Simulation summary

The reaction O-H* + SiH2I2 → O-SiH2I* + HI (first ligand exchange) on α-cristobalite SiO2(101) with 4.9 single silanols per nm² (1.63 nm² cell) was studied in HSE06-D3(BJ)//r2SCAN+rVV10 (remark: r2SCAN+rVV10 missed its lab check on barriers), where its activation barrier (from the adsorbed state) equals 0.70 eV, its transition-state energy (relative to the separated reactants) equals 0.03 eV, its reverse barrier (from the adsorbed products) equals 0.80 eV and its overall barrier (largest rise from any state to a later one, desorption included) equals 0.70 eV.
C$_{2}$H$_{2}$* → 2 CH* on Si-precovered Ir(111) (16.5 Si/nm²) (1.03 nm² cell) was studied in rev-vdW-DF2 (remark: not checked against measurements; the surface itself rearranges; the layer rearranges into a lower form than its reference; the layer has a lower arrangement that the search missed; the layer is metastable), where its reaction energy (each species adsorbed separately) equals -1.26 eV.
A $\mathrm{F_{C}}$ center in 4H-CSi (4H polytype, hexagonal (h) C site, charge +1, F relaxed off the site, no free-carrier scattering, 1e20 defects/cm³) was studied in PBEsol (partly with r2SCAN force constants) + T-matrix and Boltzmann transport (remark: the same calculation in r2SCAN missed its lab check on dopants that give free carriers; from a small supercell, whose images affect the defect strongly; rough, as an atom is too loosely held to be harmonic), where its mean phonon-defect scattering rate from the mass change alone (2 THz) equals 0.0051 ns⁻¹, its mean phonon-defect scattering rate from the mass change alone (3 THz) equals 0.026 ns⁻¹, its mean phonon-defect scattering rate from the mass change alone (4 THz) equals 0.088 ns⁻¹, its mean phonon-defect scattering rate from the mass change alone (6 THz) equals 0.55 ns⁻¹, its mean phonon-defect scattering rate from the mass change alone (8 THz) equals 3.2 ns⁻¹ and its mean phonon-defect scattering rate from the mass change alone (12 THz) equals 2.3 ns⁻¹.
Rh(CH$_{2}$CHCH$_{2}$)$_{3}$ on NH-precovered Rh(111) (5.7 NH/nm²) (1.57 nm² cell) was studied in RPBE//rev-vdW-DF2 (remark: the same calculation in rev-vdW-DF2 missed its lab check on clean surfaces), where its adsorption energy (negative if bound) equals 0.23 eV.
The reaction Ru(EtCp)2 → C14H17Ru* + H* (by C-H scission; Ru(EtCp)2 = bis(ethylcyclopentadienyl)ruthenium) at a full inhibitor layer of 1-hexyne (bound by BuCCH → C6H9* + ½ H2; 6.1 per nm²), less one molecule per cell, on bare Cu(111) slab (1.48 nm² cell, gas at 10 Pa) was studied in transition-state theory on optB88-vdW//r2SCAN+rVV10 (remark: not checked against measurements; assumes that the H is carried off; the inhibitors move aside, over an unknown barrier; with estimated vibrations), where its log10 of the net rate per site in s⁻¹, ignoring competing reactions (150 °C) equals -19.9, its log10 of the net rate per site in s⁻¹, ignoring competing reactions (250 °C) equals -16.2 and its log10 of the net rate per site in s⁻¹, ignoring competing reactions (350 °C) equals -13.7.
Within DD-r2SCAN, a $\mathrm{C_{O}}$ center in HfO$_{2}$ (Pca2$_{1}$, #29) (in its lowest form at each charge) (remark: the supercell may bias an open shell's anisotropy; not checked against measurements) is found to have a slope of the formation energy with tensile biaxial strain in the (001) plane (charge -1, Fermi level at the valence band top) of -175 meV/% and a slope of the formation energy with tensile strain under uniaxial stress along [100] (charge -1, Fermi level at the valence band top) of -45 meV/%.
Within r2SCAN+rVV10//rev-vdW-DF2, an adlayer of CH2CHCH2 on Si-terminated CoSi2(111) (1.12 nm² cell) (remark: not checked against measurements) is found to have a mean formation energy per adsorbate (0.9 per nm², against CH4(g) and H2(g)) of 2.48 eV, a mean formation energy per adsorbate (1.8 per nm², against CH4(g) and H2(g)) of 2.55 eV, a mean formation energy per adsorbate (2.7 per nm², against CH4(g) and H2(g)) of 2.68 eV and a mean formation energy per adsorbate (3.6 per nm², against CH4(g) and H2(g)) of 2.80 eV.
the ionizing collision of an electron with a free HfH$_{4}$ molecule producing HfH$_{3}$ + H⁺ + 2e was studied in CCSD(T)//ωB97X-D3(BJ) (remark: not checked against measurements), where its thermochemical threshold energy at 0 K equals 16.98 eV.